Calculated properties

- C/W(100) (single adatom): RPBE (remark: not checked against measurements) adsorption energy from the free atom (negative if bound) -8.628 eV
- isolated W adatom on Cu(100) with 25% In in the top layer: r²SCAN+rVV10 (remark: this method missed its lab check on metal adatoms; the adatom is metastable, as it's lower once it enters or rearranges the surface; functionals disagree on its spin; the added element's arrangement is assumed) adsorption energy from the free atom (negative if bound) -3.258 eV
- isolated Co adatom on Mo(110) with 25% In in the top layer: r²SCAN+rVV10 (remark: this method missed its lab check on metal adatoms; the added element's arrangement is assumed) adsorption energy from the free atom (negative if bound) -4.051 eV
- Ir/Ru(0001) (single adatom): r²SCAN+rVV10 (remark: this method missed its lab check on metal adatoms) adsorption energy from the free atom (negative if bound) -6.135 eV